crystal	symmetry	theory	ΔHf [eV atom⁻¹]
ScIn(AsO4)2	I-4m2	r2SCAN meta-GGA	-2.02
Sc8PSe3S3	R-3m	r2SCAN meta-GGA	-1.82
Ti2CuAl	P4/mmm	r2SCAN meta-GGA	-0.27
La2Au4Ga3Bi	P-4m2	r2SCAN meta-GGA	-0.67
Y5NiRu4	P4/mmm	r2SCAN meta-GGA	-0.32
Ca3GeBr2	Immm	r2SCAN+rVV10	-1.51
Tl2PuSbSe4	P2/m	r2SCAN+rVV10	-0.89
NaCuF2	R-3m	r2SCAN meta-GGA	-2.10
Y5Co2Bi	I4/mcm	r2SCAN meta-GGA	-0.31
RbBaAs3	C2/m	r2SCAN+rVV10	-0.82
Cs2PaPu2Se6	C2/m	r2SCAN+rVV10	-1.78
CsCl-type ThBi	-	r2SCAN+rVV10	-0.68